{"compound": "trigonal MgZn₂P₂", "space_group": "No. 164", "method": "DFT (r2SCAN)", "B0 [GPa]": 80}
{"compound": "cubic Sc₂RuHg", "space_group": "No. 225", "method": "DFT (r2SCAN)", "B0 [GPa]": 121}
{"compound": "Rh2B", "space_group": "Pnma", "method": "DFT (r2SCAN)", "B0 [GPa]": 229}
{"compound": "rhombohedral ordered Mg₀.₅Zn₀.₅SnO₃", "space_group": "No. 146", "method": "DFT (r2SCAN)", "B0 [GPa]": 164}
{"compound": "orthorhombic Mn₆Co₅In", "space_group": "No. 65", "method": "DFT (r2SCAN)", "B0 [GPa]": 150}
{"compound": "triclinic CrRh₇Se₃₆Cl₂₄", "space_group": "No. 1", "method": "r²SCAN+rVV10", "B0 [GPa]": 17}
{"compound": "tetragonal CaLa₅S₈", "space_group": "No. 82", "method": "DFT (r2SCAN)", "B0 [GPa]": 72}
{"compound": "Ta3Sb", "space_group": "Pm-3n", "method": "r²SCAN+rVV10", "B0 [GPa]": 204}
{"compound": "monoclinic Tb₂PtZn", "space_group": "No. 11", "method": "DFT (r2SCAN)", "B0 [GPa]": 81}
{"compound": "monoclinic Li₂HfSe₃", "space_group": "No. 12", "method": "r²SCAN+rVV10", "B0 [GPa]": 46}
{"compound": "tetragonal MgTiPt₂", "space_group": "No. 123", "method": "DFT (r2SCAN)", "B0 [GPa]": 162}
{"compound": "hexagonal ZnTi₄N₃", "space_group": "No. 194", "method": "DFT (r2SCAN)", "B0 [GPa]": 200}
{"compound": "monoclinic PbHo₂Te₄", "space_group": "No. 10", "method": "DFT (r2SCAN)", "B0 [GPa]": 36}
{"compound": "trigonal Zr₁₀Sn₇", "space_group": "No. 162", "method": "r²SCAN+rVV10", "B0 [GPa]": 114}
{"compound": "eta-Zr₃Zn₃O", "method": "r²SCAN+rVV10", "B0 [GPa]": 138}
{"compound": "triclinic Fe₁₅RuPt₄₀", "space_group": "No. 1", "method": "DFT (r2SCAN)", "B0 [GPa]": 230}
{"compound": "rhombohedral MgC₂S₂O₆F₆", "space_group": "No. 148", "method": "r²SCAN+rVV10", "B0 [GPa]": 17}
{"compound": "spinel MgAl₅O₇N", "space_group": "No. 160", "method": "DFT (r2SCAN)", "B0 [GPa]": 214}
{"compound": "U3Zr5N8", "space_group": "R-3m", "method": "DFT (r2SCAN)", "B0 [GPa]": 237}
{"compound": "orthorhombic KAuHg", "space_group": "No. 62", "method": "DFT (r2SCAN)", "B0 [GPa]": 32}
{"compound": "monoclinic Zn₃Al₂Te₆", "space_group": "No. 5", "method": "r²SCAN+rVV10", "B0 [GPa]": 41}
{"compound": "β-Ag₂MoO₄", "method": "r²SCAN+U+rVV10", "B0 [GPa]": 92}
{"compound": "tetragonal ordered Hg₀.₅Cd₀.₅S", "space_group": "No. 122", "method": "r²SCAN+rVV10", "B0 [GPa]": 62}
{"compound": "tetragonal Ta₃Ge₂", "space_group": "No. 127", "method": "DFT-PBEsol", "B0 [GPa]": 207}
{"compound": "tetragonal MnGa₂", "space_group": "No. 123", "method": "r²SCAN+rVV10", "B0 [GPa]": 92}
{"compound": "monoclinic Sm₂Mo₂C₃", "space_group": "No. 12", "method": "r²SCAN+rVV10", "B0 [GPa]": 163}
{"compound": "rhombohedral HgMnCl₄", "space_group": "No. 166", "method": "r²SCAN+rVV10", "B0 [GPa]": 23}
{"compound": "rhombohedral MoCo", "space_group": "No. 166", "method": "DFT (r2SCAN)", "B0 [GPa]": 228}
{"compound": "rhombohedral Ag₄SnP₁₀", "space_group": "No. 160", "method": "DFT (r2SCAN)", "B0 [GPa]": 67}
{"compound": "rhombohedral Li₄Pd₂Sn", "space_group": "No. 166", "method": "r²SCAN+rVV10", "B0 [GPa]": 57}
{"compound": "orthorhombic Li₅ReN₄", "space_group": "No. 59", "method": "r²SCAN+rVV10", "B0 [GPa]": 78}
{"compound": "Y4SeS3", "space_group": "P63/mmc", "method": "DFT (r2SCAN)", "B0 [GPa]": 94}